First-principles data

GaNb4Te4Se4 (F-43m)
functional: r²SCAN+rVV10 shifted to the HSE06 gap
direct optical absorption coefficient α at λ = 589 nm: 18 per μm
theoretical maximum power conversion efficiency of a 0.5 μm thick solar cell from direct absorption: 22.2 %

LiInRh4O8 (F-43m)
functional: r²SCAN shifted to the HSE06 gap
direct optical absorption coefficient α at λ = 589 nm: 0.00 per μm
theoretical maximum power conversion efficiency of a 0.5 μm thick solar cell from direct absorption: 13.8 %

SrCaMnWO6 (F-43m)
functional: r²SCAN+U shifted to the HSE06 gap
direct optical absorption coefficient α at λ = 589 nm: 0.00 per μm
theoretical maximum power conversion efficiency of a 0.5 μm thick solar cell from direct absorption: 6.3 %

Ho3Au3Sb4 (I-43d)
functional: r²SCAN shifted to the HSE06 gap
direct optical absorption coefficient α at λ = 589 nm: 76 per μm
theoretical maximum power conversion efficiency of a 0.5 μm thick solar cell from direct absorption: 23.1 %

HgCd3S4 (P-43m)
functional: r²SCAN+rVV10 shifted to the HSE06 gap
direct optical absorption coefficient α at λ = 589 nm: 5.5 per μm
theoretical maximum power conversion efficiency of a 0.5 μm thick solar cell from direct absorption: 28.6 %

Ba2GaRuO6 (Fm-3m)
functional: r²SCAN shifted to the HSE06 gap
direct optical absorption coefficient α at λ = 589 nm: 0.00 per μm
theoretical maximum power conversion efficiency of a 0.5 μm thick solar cell from direct absorption: 7.6 %

Li6NiH8 (Fm-3m)
functional: r²SCAN shifted to the HSE06 gap
direct optical absorption coefficient α at λ = 589 nm: 0.056 per μm
theoretical maximum power conversion efficiency of a 0.5 μm thick solar cell from direct absorption: 11.3 %

K2CuFeCl6 (Fm-3m)
functional: r²SCAN+U shifted to the HSE06 gap
direct optical absorption coefficient α at λ = 589 nm: 67 per μm
theoretical maximum power conversion efficiency of a 0.5 μm thick solar cell from direct absorption: 19.7 %

Cs2HgTe (Fm-3m)
functional: r²SCAN+rVV10 shifted to the HSE06 gap
direct optical absorption coefficient α at λ = 589 nm: 0.00 per μm
theoretical maximum power conversion efficiency of a 0.5 μm thick solar cell from direct absorption: 8.2 %

Pb2MnWO6 (Fm-3m)
functional: r²SCAN+U shifted to the HSE06 gap
direct optical absorption coefficient α at λ = 589 nm: 0.00 per μm
theoretical maximum power conversion efficiency of a 0.5 μm thick solar cell from direct absorption: 6.8 %

Rb4AgCd3F12 (Im-3m)
functional: r²SCAN shifted to the HSE06 gap
direct optical absorption coefficient α at λ = 589 nm: 0.71 per μm
theoretical maximum power conversion efficiency of a 0.5 μm thick solar cell from direct absorption: 13.8 %

HfPtSn (F-43m)
functional: r²SCAN shifted to the HSE06 gap
direct optical absorption coefficient α at λ = 589 nm: 0.00 per μm
theoretical maximum power conversion efficiency of a 0.5 μm thick solar cell from direct absorption: 5.4 %

KAg3ZrS4 (P-43m)
functional: r²SCAN+rVV10 shifted to the HSE06 gap
direct optical absorption coefficient α at λ = 589 nm: 0.00 per μm
theoretical maximum power conversion efficiency of a 0.5 μm thick solar cell from direct absorption: 2.5 %

Fr2ZrI6 (Fm-3m)
functional: r²SCAN+rVV10 shifted to the HSE06 gap
direct optical absorption coefficient α at λ = 589 nm: 0.00 per μm
theoretical maximum power conversion efficiency of a 0.5 μm thick solar cell from direct absorption: 7.1 %

AlAsTe (P213)
functional: r²SCAN shifted to the HSE06 gap
direct optical absorption coefficient α at λ = 589 nm: 4.4 per μm
theoretical maximum power conversion efficiency of a 0.5 μm thick solar cell from direct absorption: 8.8 %

TiTcPtAl (F-43m)
functional: r²SCAN shifted to the HSE06 gap
direct optical absorption coefficient α at λ = 589 nm: 42 per μm
theoretical maximum power conversion efficiency of a 0.5 μm thick solar cell from direct absorption: 24.2 %

Hf3N4 (Fd-3m)
functional: r²SCAN shifted to the HSE06 gap
direct optical absorption coefficient α at λ = 589 nm: 0.083 per μm
theoretical maximum power conversion efficiency of a 0.5 μm thick solar cell from direct absorption: 12.6 %

Sr2CuTaO6 (Fm-3m)
functional: r²SCAN shifted to the HSE06 gap
direct optical absorption coefficient α at λ = 589 nm: 0.00 per μm
theoretical maximum power conversion efficiency of a 0.5 μm thick solar cell from direct absorption: 11.4 %

LiScNiSi (F-43m)
functional: r²SCAN shifted to the HSE06 gap
direct optical absorption coefficient α at λ = 589 nm: 34 per μm
theoretical maximum power conversion efficiency of a 0.5 μm thick solar cell from direct absorption: 20.8 %

NaRa4Bi3O12 (Im-3m)
functional: r²SCAN shifted to the HSE06 gap
direct optical absorption coefficient α at λ = 589 nm: 0.014 per μm
theoretical maximum power conversion efficiency of a 0.5 μm thick solar cell from direct absorption: 13.0 %

MgTiIrAl (F-43m)
functional: r²SCAN shifted to the HSE06 gap
direct optical absorption coefficient α at λ = 589 nm: 22 per μm
theoretical maximum power conversion efficiency of a 0.5 μm thick solar cell from direct absorption: 21.0 %

LiTaOsSi (F-43m)
functional: r²SCAN shifted to the HSE06 gap
direct optical absorption coefficient α at λ = 589 nm: 0.00 per μm
theoretical maximum power conversion efficiency of a 0.5 μm thick solar cell from direct absorption: 5.7 %

Ba4GeP4 (P-43n)
functional: r²SCAN+rVV10 shifted to the HSE06 gap
direct optical absorption coefficient α at λ = 589 nm: 12 per μm
theoretical maximum power conversion efficiency of a 0.5 μm thick solar cell from direct absorption: 27.9 %

Heusler Ba2HgSn
functional: r²SCAN shifted to the HSE06 gap
direct optical absorption coefficient α at λ = 589 nm: 80 per μm
theoretical maximum power conversion efficiency of a 0.5 μm thick solar cell from direct absorption: 3.2 %

CsRb2Bi (Fm-3m)
functional: r²SCAN+rVV10 shifted to the HSE06 gap
direct optical absorption coefficient α at λ = 589 nm: 20 per μm
theoretical maximum power conversion efficiency of a 0.5 μm thick solar cell from direct absorption: 26.0 %

WFeSn (F-43m)
functional: r²SCAN shifted to the HSE06 gap
direct optical absorption coefficient α at λ = 589 nm: 20 per μm
theoretical maximum power conversion efficiency of a 0.5 μm thick solar cell from direct absorption: 11.6 %

Ca3YAs3 (P213)
functional: r²SCAN shifted to the HSE06 gap
direct optical absorption coefficient α at λ = 589 nm: 8.7 per μm
theoretical maximum power conversion efficiency of a 0.5 μm thick solar cell from direct absorption: 26.8 %

Na8TiP4 (Fd-3m)
functional: r²SCAN shifted to the HSE06 gap
direct optical absorption coefficient α at λ = 589 nm: 0.00 per μm
theoretical maximum power conversion efficiency of a 0.5 μm thick solar cell from direct absorption: 18.4 %